Calculated properties

low-cristobalite SiO2(101) (single-silanol coverage: 4.9 nm⁻²), band of the bend of OH bonded to Al (mixed with the motion of the slab's own bonds; the lower in wavenumber of 2 such; one mode per cell) at the reacting site before the step Al-O-H* + Hf(NMe2)4 → Al-O-Hf(NMe2)3* + HNMe2 (earlier: AlMe3 monomer binds at O-H and loses Me as CH4, then H2O replaces the grafted group's Me with OH, releasing CH4 (twice)), 1.6 nm² cell by r2SCAN+rVV10 (remark: not checked against measurements; less sure, as it couples to atoms that were held) => infrared intensity per cell for polarization perpendicular to the surface 1.2 km/mol